Y₃C₄ (P4/mnc, tetragonal), (1 0 0) surface, terminated by Y (out of Y₃C₃) over Y₂C (out of Y₃C₃), YC₂ (out of Y₃C₃), 2 C, Y₂C₃ (out of Y₃C₃) and Y₃C₄; r2SCAN; outer atoms move out from slab middle (Y) -0.19 Å